Calculated properties

r2SCAN+D4 gives hawleyite (CdS) a static ε_r of 8.9. Experiment gives CdS (P63mc) a static permittivity of 9.53 (300 K, for longitudinal acoustic mode). r2SCAN gives triclinic FLaO3Te (P-1) a static ε_r of 8.9.